According to RPBE//rev-vdW-DF2, the reaction Rh(acac)(cod)* + O* → Rh(cyclo[CH2CH2CHCHCH2CHCHCH])(acac)* + OH* on Rh(111) precovered with 7.6 O per nm² (1.57 nm² cell, acac: acetylacetonate, cod: 1,5-cyclooctadiene) (remark: the layer has a lower arrangement that the search missed; the layer rearranges into a higher form than its reference, and a lower one may exist; the search may have missed a lower arrangement of the layer; the clean surface's cell may differ in width; it binds differently on the clean surface) has a transition-state destabilization relative to the clean surface, both energies referenced to the gas (positive = less stable) of 1.68 eV. According to RPBE//rev-vdW-DF2, (CH$_3$)$_3$CNH$_2$* dissociation to (CH$_3$)$_3$CNH* + H* on F/Mo(110) with 10.7 F atoms/nm² (1.12 nm² cell) (remark: the layer has a lower arrangement that the search missed; the layer rearranges into a higher form than its reference, and a lower one may exist) has a transition-state destabilization relative to the clean surface, both energies referenced to the gas (positive = less stable) of 0.21 eV. At the r²SCAN+rVV10//rev-vdW-DF2 level, CH$_3$OH(ads) → CH$_2$OH(ads) + H(ads) on chd-precovered (1.2 nm⁻²) Ru(10-15) (1.69 nm² cell, chd: 1,3-cyclohexadiene) (remark: the same calculation in rev-vdW-DF2 missed its lab check on clean surfaces' barriers; the clean surface's cell may differ in width) shows a transition-state destabilization relative to the clean surface, both energies referenced to the gas (positive = less stable) of 0.32 eV.